First-principles data

When Bi_Hf in 1T-HfS2 (P-3m1) is calculated with HSE06 hybrid DFT (remark: spin-orbit coupling matters here, and is left out; may be too shallow; a less sure level; this method missed its lab check), the acceptor ionization energy (0/−) is 0.30 eV and the (0/−) acceptor level below the conduction band is 1.56 eV. We ran r2SCAN ΔSCF on r2SCAN+rVV10 geometries on a C atom (bonded to 3 H and C; one of 3 alike) of intact adsorbed tBuOH on pristine Cu(111) (adsorbate coverage of 1.14 per nm²) (remark: not checked against measurements) and found that its initial-state part of the C 1s shift (relative to C bonded to 3 H and C in gaseous tBuOH, after adding the adsorbate-free surface's work function) is 1.22 eV. When substitutional Ta on the Ni site of the Σ9(221)[1-10] symmetric tilt grain boundary in CsCl-type NiAl (segregant areal density 4.06 nm^-2) is calculated with r2SCAN meta-GGA (remark: a lower structure may exist), the shortest Ta–Ni interatomic distance is 2.53 Å, the shortest Ta–Al interatomic distance is 2.65 Å, the QTAIM (Bader) atomic charge of the Ta solute is -0.41 e and the normal expansion relative to the clean grain boundary is 0.31 Å. When HCOOH* dissociation to CHOH* + O* on C2H5/Ru(0001) with 4.9 C2H5 species/nm² (supercell area of 1.02 nm²) is calculated with rev-vdW-DF2 (remark: not checked against measurements; the layer rearranges into a higher form than its reference, and a lower one may exist; an adsorbed state may be short-lived; the layer has a lower arrangement that the search missed; the search may have missed a lower arrangement of the layer), the reaction energy for separately adsorbed reactants and products is -0.36 eV. We ran r2SCAN+rVV10 on r2SCAN geometries on cleavage through a sheet of Pd on Rh sites in the (111) plane of Rh (Fm-3m) (4.0 Pd per nm² or 1 per 4 primitive cells of the plane, neutral cell, cut between atomic planes 2.19 Å apart) (remark: not checked against measurements; r2SCAN probably overstates the clean faces' magnetism) and found that its ideal work of separation to form two relaxed surfaces is 5.02 J m-2. When *CH3OH → *CH2OH + *H on Ni2Al3(10-11) (Al-terminated) is calculated with r2SCAN+rVV10//rev-vdW-DF2 (remark: not checked against measurements), the reaction energy for separately adsorbed reactants and products is -0.58 eV. We ran r2SCAN on HSE06 geometries on Ir on Al's site in α-Al2O3 (R-3c) (charge -2, spin 1, about C3 symmetry, nucleus: O with 3 Al at 1.77 to 1.89 Å and 1 Ir at 2.13 Å, 2.13 Å from the atom with the most spin, mean of 3 alike) (remark: this charge is never the stable one) and found that its nuclear quadrupole coupling constant of ¹⁷O is 1.94 MHz and its spin density integrated over the atom's Voronoi cell is 0.066 electrons. We ran HSE06 hybrid DFT on Hf_Mg in ordered Mg0.75Cd0.25Te (P-43m) (atomically ordered alloy, each species in equilibrium with its pure elemental phase) (remark: a hybrid suits this metal reservoir poorly; not checked against measurements) and found that its defect formation energy at mid-gap is 1.86 eV, its q minimizing the formation energy E_f(q) at EF = Eg/2 above the VBM is 2 e, its defect formation energy ΔHD,q (q = +2, EF = EV) is -0.90 eV, its defect formation energy ΔHD,q (q = +1, EF = EV) is 0.52 eV, its defect formation energy ΔHD,q (q = 0, EF = EV) is 2.82 eV and its defect formation energy ΔHD,q (q = -1, EF = EV) is 5.41 eV. We ran PBE0-D3(BJ)/SMD//B3LYP-D4 on HF together with H3O⁺ cleaving the Si–H bond of Si(SiH3)F2–H in water, a silicon cluster model (associative mechanism, 3 additional explicit waters, preformed etchant complex at 1 mol/L) (remark: this method missed its lab check; the change with temperature is unreliable) and found that its log10 k (Eyring, per bond, k in s⁻¹, 80 °C, 1 M preassociated etchant) is 1.8. When the reaction Ni(HCOO)* + F* → Ni vacancy + NiF(HCOO)(g) at a top Ni atom (originally bonded to 5 F) on NiF2(110) (1.20 nm² supercell) is calculated with r2SCAN+rVV10 (remark: not checked against measurements), the energy to desorb the etch product is 6.12 eV. We ran r2SCAN on r2SCAN+rVV10 geometries on an O atom (in a molecule with no bond to the surface; bonded to C and Hf; one of 4 alike) of intact adsorbed Hf(OMe)4 on α-cristobalite SiO2(101) with 2.4 OSiMe3 and 2.4 OH per nm² (coverage 0.61 per nm²) (remark: one of several forms of this termination) and found that its ground-state Bader charge of O is -1.24 e, its final-state Bader charge of O, including the core-hole charge is -0.70 e, its Bader electrons gained by the adsorbate upon core-hole creation (overestimates the charge transfer) is 0.07 and its difference between the highest and lowest initial-state O 1s shifts of like atoms is 0.33 eV. We ran r2SCAN meta-GGA on Ag on Si's site next to interstitial H in diamond cubic Si (Fd-3m) (in its lowest form at each charge) (remark: the spin is unsure) and found that its acceptor ionization energy (0/−) is 0.56 eV, its pressure coefficient of ε(0/-1) − EV is -31 meV/GPa and its pressure coefficient of EC − ε(0/-1) is 13 meV/GPa. We ran rev-vdW-DF2 on the band of the umbrella of CH3 bonded to Si (3 modes per cell) at the reacting site after the step SiMe3(NMe2) → SiMe3* + NMe2* on bare Au(111) (1.2 nm² cell) (remark: not checked against measurements; the real surface's full reconstruction is left out; the product may have lower forms) and found that its infrared intensity I⊥ (per cell, field perpendicular to the surface plane) is 0.8 km/mol. We ran r2SCAN on HSE06 geometries on Be on C's site next to Ge on C's site in C (Fd-3m) (charge -1, spin 1/2, about C3v symmetry, nucleus: Be with 3 C at 1.61 Å and 1 Ge at 1.88 Å, part of the defect, 1.88 Å from the atom with the most spin) and found that its isotropic ⁹Be HFCC a_iso is -21.7 MHz, its dipolar hyperfine coupling constant T of ⁹Be (A∥ = a_iso + 2T) is -4.18 MHz, its ⁹Be nuclear quadrupolar coupling constant CQ is 1.87 MHz and its spin density integrated over the atom's Voronoi cell is 0.196 electrons. When an In atom (with a share of the trapped electrons; neighbours O at 2.11, 2.13 and 2.18 Å; nearest metal Ga at 2.75 Å; 1.49 Å from the defect) at an O vacancy (charge 0; the missing O was bonded to 1 In and 2 Ga; nearest metals In at 1.5 Å, Ga at 1.8 Å, Ga at 2.5 Å, Ga at 3.0 Å and Ga at 3.6 Å) in amorphous In-Ga-O with In:Ga = 1:1 is calculated with r2SCAN meta-GGA (remark: such values missed their lab check, which had only other elements; a learned potential made the glass), the ¹¹⁵In NQCC (C_Q) is 159 MHz and the ηQ is 0.70. When B on Si's site next to B on Si's site in 3C-SiC (F-43m) (3C polytype, charge -1, Cs symmetry, local vibrational mode: the 2nd highest of 4, mostly of atoms other than the defect's B and B, in a phonon gap) is calculated with r2SCAN meta-GGA, the squared amplitude of the normalized mass-weighted eigenvector on a C atom 1.67 Å from the defect B is 0.47, the mode KE fraction on one C at 1.66 Å from defect B (higher of 2 values) is 0.07, the fraction of the mode's kinetic energy on the defect B atom that is closer to its nearest C is 0.06, the kinetic energy fraction of the mode localized on the smaller contributor of the 2 C neighbors at 1.66 Å from the defect B is 0.04, the mode KE fraction on one C at 1.76 Å from defect B (higher of 2 values) is 0.03 and the kinetic energy fraction of the mode localized on the smaller contributor of the 2 C neighbors at 1.76 Å from the defect B is 0.03.